First-principles data

monoclinic HfO2 [P21/c], interstitial lithium, net magnetization 0 μB (q = +1), 1 μB (q = 0) by r2SCAN + one-dimensional multiphonon theory with HSE06 coupling (remark: one charge is never the lowest (negative U); from an extrapolated curve; near or past the s-wave limit, so it only shows fast capture; such values missed their lab check badly, and real capture can be far faster) -> direct MPE electron capture cross section at room temperature (initial charge +1) 2.5e-15 cm²
wurtzite GaN, substitutional silicon impurity at the nitrogen site, net magnetization 1 μB (q = 0), 0 μB (q = -1) by r2SCAN + one-dimensional multiphonon theory with HSE06 coupling (remark: from an extrapolated curve; other routes probably dominate; such values missed their lab check badly, and real capture can be far faster) -> σp (direct multiphonon, 300 K, q = -1) 6.6e-17 cm²
4H-SiC, carbon self-interstitial, spin-polarized, total moment 2 μB at charge state 0 and 1 μB at charge state -1, not the lowest-energy structure but a metastable one at charge state 0 by HISS + one-dimensional multiphonon theory with HSE06 coupling (remark: from an extrapolated curve; other routes probably dominate; such values missed their lab check badly, and real capture can be far faster) -> σp (direct multiphonon, 300 K, q = -1) 5.7e-22 cm²